First-principles data

Re2Al (I4/mmm), 0.2 at.% excess Re / RPBE + dilute-defect thermodynamics (remark: the same calculation in r2SCAN missed its lab check on diffusion in compounds; the path's top is no true saddle, so the barrier is a little low) / Ea,eff for V_Re-mediated diffusion along [001] at 300 °C (formation + migration) 6.38 eV